We ran PBEsol on LaYCo4Cu4As4 (Pm) and found that its computed bandgap energy is 0.00 eV.